Simulation summary

crystal	symmetry	theory	volume [Å³/atom]
DyNi4C	P6/mmm	PBE	12.2